First-principles data

RhCoYSi₂ (space group I4̄m2, no. 119) / r²SCAN / bulk modulus K 160 GPa
Bi2CoPtO8 (space group Cmmm) / r2SCAN+U / bulk modulus K 172 GPa
Na₂RbBO₃ (space group Pmmn, no. 59) / r²SCAN / bulk modulus K 54 GPa
ScRh5Zn4 (space group P4/mmm) / r²SCAN / bulk modulus K 183 GPa
Mn₄YB₄ (space group P2/c, no. 13) / r²SCAN / bulk modulus K 158 GPa
terbium antimonide (TbSb) (space group Fm3̄m, no. 225) / r2SCAN+rVV10 / bulk modulus K 67 GPa
YPt9Ga2 (space group P4/mmm) / r²SCAN / bulk modulus K 217 GPa
Ni₄Sc₂P₃ (space group P6̄2m, no. 189) / r²SCAN / bulk modulus K 173 GPa
In₆Ni₄Sr (space group I4̄2m, no. 121) / r²SCAN / bulk modulus K 87 GPa
RuRhF₆ (space group R3̄, no. 148) / r²SCAN / bulk modulus K 60 GPa
InIr₄La₂Ge₃ (space group P4̄m2, no. 115) / r²SCAN / bulk modulus K 153 GPa
La₃CI₅ (space group P1̄, no. 2) / r2SCAN+rVV10 / bulk modulus K 20 GPa
HfTiFe2Ir2Al2 (space group P-4m2) / r²SCAN / bulk modulus K 222 GPa
Sn₂P₅O₁₅ (space group Pc, no. 7) / r²SCAN / bulk modulus K 41 GPa
InAu₂Sc₂ (space group P4/mbm, no. 127) / r²SCAN / bulk modulus K 105 GPa
ZnBa₂SbP (space group P2₁/m, no. 11) / r2SCAN+rVV10 / bulk modulus K 34 GPa